r2SCAN predicts that ordered Mg<sub>0.125</sub>Zn<sub>0.875</sub>Se in F-43m, cubic (remark: signs depend on the cell's orientation) has a piezoelectric stress coefficient e<sub>14</sub> of 0.03 C/m².

r2SCAN gives ZrPbO<sub>4</sub> in I4<sub>1</sub>md, tetragonal a highest linear electro-optical (Pockels) coefficient of 2.04 pm/V, a (n³r)_max of 24.7 pm/V and a largest electro-optic n³r normalised to the permittivity along the field of 1.08 pm/V.

HSE06 + spin-orbit coupling gives electrons in AsSeS in C2/m, monoclinic an absolute Seebeck coefficient S(T = 600 K) at doping level N = 1e+18 cm⁻³ of -504 uV/K, an absolute Seebeck coefficient S(T = 600 K) at doping level N = 1e+19 cm⁻³ of -318 uV/K, an absolute Seebeck coefficient S(T = 600 K) at doping level N = 1e+20 cm⁻³ of -145 uV/K and an absolute Seebeck coefficient S(T = 600 K) at doping level N = 1e+21 cm⁻³ of -53 uV/K.

r2SCAN+rVV10 gives PrRb<sub>2</sub>Cl<sub>5</sub> in Pnma, orthorhombic a formation energy per atom of -2.6 eV per atom.

r2SCAN predicts that Ba3Hf2O7 in I4/mmm has a ν of the strongest IR band of 267 1/cm, an intensity of the strongest IR band of 2782 km/mol, a total integrated IR intensity of 12533 km/mol and a highest LO frequency of the IR-active modes of 685 1/cm.

r2SCAN+U and HSE06 gives BaV2(P2O7)2 in C2/c a highest LO frequency of the IR-active modes of 1242 1/cm.

HSE06 + spin-orbit coupling predicts that holes in H-LaBO<sub>3</sub> in P2<sub>1</sub>/m, monoclinic has an absolute Seebeck coefficient S(T = 300 K) at doping level N = 1e+18 cm⁻³ of 569 uV/K, an absolute Seebeck coefficient S(T = 300 K) at doping level N = 1e+19 cm⁻³ of 372 uV/K, an absolute Seebeck coefficient S(T = 300 K) at doping level N = 1e+20 cm⁻³ of 184 uV/K and an absolute Seebeck coefficient S(T = 300 K) at doping level N = 1e+21 cm⁻³ of 54 uV/K.

r2SCAN predicts that Zr<sub>4</sub>Sr<sub>4</sub>O<sub>11</sub> in Pm, monoclinic has a √⟨u²⟩ per Cartesian component for Sr at 298 K of 0.091 Å, a √⟨u²⟩ per Cartesian component for Zr at 298 K of 0.062 Å and a √⟨u²⟩ per Cartesian component for O at 298 K of 0.096 Å.

r2SCAN gives NbRuSr<sub>2</sub>O<sub>6</sub> in I4/m, tetragonal (absolute temperature 600 K) a median phonon MFP for thermal transport of 1.8 nm, a median group velocity of heat-carrying phonons of 3.0 km/s and a τ<sub>median</sub> of heat-conducting phonons of 0.63 ps.

HSE06 + spin-orbit coupling predicts that holes in AuOF in R-3, rhombohedral (remark: The holes are so heavy that they may hop rather than move in bands, which the calculation assumes) has an absolute Seebeck coefficient S(T = 900 K) at doping level N = 1e+18 cm⁻³ of 814 uV/K, an absolute Seebeck coefficient S(T = 900 K) at doping level N = 1e+19 cm⁻³ of 616 uV/K, an absolute Seebeck coefficient S(T = 900 K) at doping level N = 1e+20 cm⁻³ of 417 uV/K and an absolute Seebeck coefficient S(T = 900 K) at doping level N = 1e+21 cm⁻³ of 218 uV/K.

r2SCAN + spin-orbit coupling predicts that holes in Ag<sub>6</sub>SiO<sub>8</sub>S in I4<sub>1</sub>/amd, tetragonal (remark: The undoped crystal's own electrons and holes change the coefficient by 10 μV/K or more up to 10¹⁹ per cm³ at 300 K, up to 10²⁰ at 600 K and up to 10²⁰ at 900 K, and the second set's often at heavier doping and lower temperature too. Those values, of which some even have their sign reversed, hang on the gap, and on giving electrons and holes the same relaxation time. r2SCAN usually makes a gap too narrow. HSE06 gives these bands a gap of 0.90 eV) has an absolute Seebeck coefficient S(T = 600 K) at doping level N = 1e+18 cm⁻³ of -72 uV/K, an absolute Seebeck coefficient S(T = 600 K) at doping level N = 1e+19 cm⁻³ of -40 uV/K, an absolute Seebeck coefficient S(T = 600 K) at doping level N = 1e+20 cm⁻³ of 150 uV/K and an absolute Seebeck coefficient S(T = 600 K) at doping level N = 1e+21 cm⁻³ of 56 uV/K.

r2SCAN+U gives ordered Ba<sub>0.5</sub>Sr<sub>0.5</sub>Fe<sub>2</sub>O<sub>4</sub> in P-31m, trigonal a √⟨u²⟩ per Cartesian component for Ba at 0 K of 0.044 Å, a √⟨u²⟩ per Cartesian component for Sr at 0 K of 0.041 Å, a √⟨u²⟩ per Cartesian component for Fe at 0 K of 0.041 Å and a √⟨u²⟩ per Cartesian component for O at 0 K of 0.065 Å.

r2SCAN gives WLa<sub>6</sub>O<sub>12</sub> in R-3, rhombohedral a V/N of 16 Å^3/atom.

r2SCAN gives Sr3MgPdO6 in R-3c (at 600 K) a κ<sub>ph</sub> of 2.8 W/(m K), a k<sub>L</sub> (no isotope scattering) of 2.8 W/(m K), a polycrystalline lattice thermal conductivity (100 nm grain size) of 2.4 W/(m K), a thermal diffusivity of the lattice of 0.95 mm²/s, a volumetric specific heat at constant volume of 2.92 MJ/(m³ K) and a mode-heat-capacity-weighted average anharmonic linewidth as a percentage of frequency of 4.3.

r2SCAN+rVV10 predicts that BeGeSb<sub>2</sub> in I-42d, tetragonal has an average linear thermal expansivity at T = 300 K of 6.5 ppm/°C, an average linear thermal expansion coefficient between 300 and 1000 K of 7.5 ppm/°C, a fully quasi-harmonic thermal expansion coefficient at 300 K of 6.6 ppm/°C, a Gruneisen constant at 300 K of 0.79, a thermal pressure coefficient γ<sub>V</sub> at 300 K of 1.1 MPa/K and a relative volume increase due to zero-point motion of 0.56 % of volume.

r2SCAN gives the P 2p core level of ordered InAs<sub>0.5</sub>P<sub>0.5</sub> in I-42d, tetragonal (reference: CoP, in space group 62) a binding energy relative to the valence band maximum of 127.73 eV, a XPS binding energy shift of -1.77 eV, an initial-state BE shift of -2.02 eV and a final-state contribution to the CLS of 0.25 eV.